Formula  Case  Theory  Remark  Result
pristine (100) surface of TiN  reaction Hf(MeCp)2Me2 → C14H19Hf* + H* (by C-H scission, on the surface's metal atoms; Hf(MeCp)2Me2 = dimethylbis(methylcyclopentadienyl)hafnium), 1.78 nm² slab cell, gas phase at 10 Pa  transition-state theory on r2SCAN+rVV10  this method missed its lab check on sticking probabilities; other bonds change too  base-10 logarithm of the reverse rate coefficient in s⁻¹ at 250 °C 2.3
amorphous WO3 with 4.1 OH per nm² (a model of tungsten's native oxide), carrying the product of O-H* + Mo(NMe2)4 → O-Mo(NMe2)3* + HNMe2  H2 adsorbed, cell footprint 1.46 nm²  transition-state theory on HSE06-D3(BJ)//r2SCAN+rVV10  not checked against measurements; one patch of a glass that a learned potential made; the precursor's own reaction is doubtful  Arrhenius activation energy for molecular desorption (250 °C) 0.01 eV; lg(k_des/s⁻¹), molecular desorption, T = 150 °C 12.4; lg(k_des/s⁻¹), molecular desorption, T = 250 °C 12.4; lg(k_des/s⁻¹), molecular desorption, T = 350 °C 12.5; lg(k_des/s⁻¹), molecular desorption, T = 450 °C 12.4
β-Si3N4(0001) with 6.0 OH and 6.0 NH per nm², carrying the product of O-H* + Ru(acac)2(CO)2 → O-Ru(acac)(CO)2* + Hacac  reaction Ru(acac)(CO)2* + H2 → RuH(CO)2* + Hacac, cell footprint 1.50 nm²  r2SCAN+rVV10  the precursor's own reaction is doubtful; the slab has a lower form  d_Ru-H (new bond, product state) 1.54 Å
clean (110) surface of tungsten  reaction HfCpCl3 → Hf(C5H5)Cl2* + Cl* (HfCpCl3 = trichloro(cyclopentadienyl)hafnium) at a full inhibitor layer of butanethiol (bound by BuSH → C4H9S* + ½ H2; 6.1 per nm²), 1.48 nm² slab cell, gas phase at 10 Pa  transition-state theory on rev-vdW-DF2//r2SCAN+rVV10  not checked against measurements; from a constrained structure, not a true saddle; its electronic state is in doubt; with estimated vibrations  decadic logarithm of the rate coefficient in s⁻¹ for reaction out of the adsorbed state at 250 °C -42.2
bare amorphous Al2O3  bis(ethylcyclopentadienyl)ruthenium adsorbed on a full inhibitor layer of aniline (bound by aniline → C6H6N* + H*; 2.7 per nm²), less one molecule per cell,, 1.11 nm² cell  transition-state theory on rev-vdW-DF2//r2SCAN+rVV10  not checked against measurements; crowded by its periodic images; one patch of a glass that a learned potential made; with estimated vibrations  Arrhenius activation energy for molecular desorption (250 °C) 1.05 eV; lg(k_des/s⁻¹), molecular desorption, T = 150 °C 5.7; lg(k_des/s⁻¹), molecular desorption, T = 250 °C 8.1; lg(k_des/s⁻¹), molecular desorption, T = 350 °C 9.7
bare Ru(0001)  reaction Ru(tmm)(CO)3 → Ru(tmm)(CO)2* + CO* (Ru(tmm)(CO)3 = tricarbonyl(trimethylenemethane)ruthenium) at a full inhibitor layer of butyltrihydroxysilane (bound by Si(nBu)(OH)3 → SiC4H11O3* + ½ H2; 5.1 per nm²), less one molecule per cell,, 1.57 nm² cell  optB88-vdW//r2SCAN+rVV10  not checked against measurements; the reference layer relaxed to a lower form  reaction energy with the products still adsorbed, referenced to the separated reactants 0.57 eV
amorphous MoO3 with 4.1 OH per nm² (a model of molybdenum's native oxide), carrying the product of Ru(dmbd)(CO)3 → Ru(dmbd)(CO)2* + CO  reaction Ru(dmbd)(CO)2* + H2 → Ru(dmbd)(CO)2(H2) (which leaves the surface), 1.46 nm² slab cell, gas phase at 10 Pa  transition-state theory on rev-vdW-DF2//r2SCAN+rVV10  not checked against measurements; a lower path may exist; a spin crossing wasn't calculated; no saddle was found; one patch of a glass that a learned potential made; the precursor's own reaction is doubtful  log10 of the fraction of impinging molecules that react at 250 °C -9.4
amorphous SiO2 with 4.1 OH per nm²  reaction O-H* + LaCp3 → O-La(C5H5)2* + CpH (LaCp3 = tris(cyclopentadienyl)lanthanum) at a full inhibitor layer of (dimethylamino)trimethylsilane (bound by SiMe3(NMe2) + H* → SiC3H9* + C2H7N; 2.8 per nm²), 1.45 nm² cell, gas at 10 Pa  transition-state theory on HSE06-D3(BJ)//r2SCAN+rVV10  not checked against measurements; a spectator ligand has slipped on or left its metal; one patch of a glass that a learned potential made; the slab has a lower form; with estimated vibrations  base-10 logarithm of the per-site net rate in s⁻¹ at 150 °C, assuming no competing reactions -27.5; base-10 logarithm of the per-site net rate in s⁻¹ at 250 °C, assuming no competing reactions -22.6; base-10 logarithm of the per-site net rate in s⁻¹ at 350 °C, assuming no competing reactions -19.2